First-principles data

1. Cu6Cr3RhMo4O24 (C2/c): r2SCAN, with HSE06's ε∞ static ε$_r$ 30
2. WMoO$_6$ (Pc, No. 7): r2SCAN+U static ε$_r$ 40
3. BiAsO3 (P-1): r2SCAN+D4 static ε$_r$ 17
4. SrTa2N4 (P21): HSE06 hybrid DFT static ε$_r$ 13
5. SiO$_2$ (R32, No. 155): r2SCAN meta-GGA static ε$_r$ 3; vs lab value: SiO2 (amorphous): static permittivity = 3.9 (298 K)
6. MgAl2SiP4 (Pmc21): r2SCAN meta-GGA static ε$_r$ 10
7. AgHg$_4$Br$_5$ (Imm2, No. 44): r2SCANh static ε$_r$ 29
8. Ag2TeO3 (P21/c): r2SCAN meta-GGA static ε$_r$ 12
9. La$_2$BeO$_4$ (P2$_1$/c, No. 14): HSEsol static ε$_r$ 26
10. SrGe$_3$Se$_4$ (R3m, No. 160): B3LYP static ε$_r$ 11
11. Ta$_2$VO$_6$ (P4$_2$/mnm, No. 136): r2SCAN, with HSE06's ε∞ static ε$_r$ 29
12. Hf$_2$TiO$_6$ (Pbcn, No. 60): r2SCAN meta-GGA static ε$_r$ 33
13. PbBrF (P4/nmm, No. 129): r2SCAN meta-GGA static ε$_r$ 54
14. Zn$_2$Si$_5$O$_{12}$ (P2$_1$, No. 4): r2SCAN meta-GGA static ε$_r$ 5
15. GdB$_3$O$_6$ (P$\bar{1}$, No. 2): r2SCAN, with HSE06's ε∞ static ε$_r$ 7
16. Bi2Te2Se (R-3m): HSE06+D3 static ε$_r$ 69
17. K$_7$BaHfNb$_7$O$_{24}$ (R3m, No. 160): r2SCAN meta-GGA static ε$_r$ 34
18. Cd$_2$ZnGaSi$_2$As$_5$S (P1, No. 1): HSEsol static ε$_r$ 12
19. Na2CuTiO4 (C2/c): r2SCAN+U, with HSE06's ε∞ static ε$_r$ 20
20. Na$_3$Li$_3$Fe$_3$(PO$_4$)$_4$ (I2$_1$3, No. 199): r2SCAN+U, with HSE06's ε∞ static ε$_r$ 10
21. In2TiO5 (Pnma): r2SCANh static ε$_r$ 22
22. CuTiO$_3$ (Cc, No. 9): r2SCAN+U, with HSE06's ε∞ static ε$_r$ 25
23. Mg$_2$Ti$_3$O$_8$ (C2/m, No. 12): r2SCANh static ε$_r$ 36
24. Na$_3$Li$_3$Lu$_4$O$_9$ (R3m, No. 160): HSE06 hybrid DFT static ε$_r$ 18